When an O atom (bonded to 1 In and 2 Ga at 1.87 to 2.20 Å) in amorphous InGaZnO4 with a low mass density of 5.53 g cm⁻³ (defect-free, quenched sample 6) is calculated with LAK on r2SCAN geometries (remark: such values missed their lab check; a learned potential made the glass), the quadrupole coupling C_Q of ¹⁷O is 5.62 MHz.